DFT results

HfTi3O8 in C2/m (-1.5% uniaxial strain along [001]) was studied in DFT-PBE, where its calculated energy gap equals 1.94 eV.